DFT results

| Compound | Space group | System | Method | Remark | Eigenvalue of A(²⁹Si) closest to zero [MHz] | Median-magnitude eigenvalue of A(²⁹Si) [MHz] | Largest-magnitude principal value of the ²⁹Si hyperfine tensor [MHz] |
|---|---|---|---|---|---|---|---|
| diamond cubic Si | Fd-3m | In on Si's site next to interstitial Fe, charge +1, spin 2, about Cs symmetry, nucleus: Si with 4 Si at 2.34 to 2.40 Å and 1 Fe at 2.84 Å, 2.84 Å from the atom with the most spin, mean of 2 alike | HSE | the isotropic part lacks core polarization | -2.86 | -3.91 | -5.32 |